Calculated properties

Sc<sub>2</sub>IrCoGa<sub>4</sub> intermetallic (Amm2), (010) slab, 4.1 Å thin film by BLYP (remark: doubtful: it includes the strain energy of another functional's geometry) => surface energy σ 1.08 J/m²
AuBi intermetallic (Fm-3m), (110) slab, 18.6 Å thin film by HISS+SOC (remark: doubtful: it includes the strain energy of another functional's geometry) => surface energy σ 0.44 J/m²
IrRhZnAl (F-43m), (110) surface, 10.5 Å film by optB88-vdW => surface energy σ 2.09 J/m²
Ca<sub>4</sub>ZnAl intermetallic (P4/mmm), (110) slab, 13.0 Å thin film by OFR2 (remark: doubtful: it includes the strain energy of another functional's geometry) => surface energy σ 0.63 J/m²
SrLaAgSTe<sub>2</sub>(010) slab (Cmcm), 21.6 Å thin film by r2SCAN+D3(BJ)-ATM => surface energy σ 0.66 J/m²
Pd2AuZn6 (P-62m), (10-10) surface, 6.4 Å film by PET-OMAD-S (machine-learned potential) => surface energy σ 1.29 J/m²
BaCu2Si (P63/mmc), (10-10) surface, 10.7 Å film by HSE06 (remark: doubtful: it includes the strain energy of another functional's geometry) => surface energy σ 0.94 J/m²
TaNi<sub>6</sub>Cu<sub>5</sub> intermetallic (P2/m), (001) slab, 12.2 Å thin film by r2SCAN+rVV10 => surface energy σ 2.16 J/m²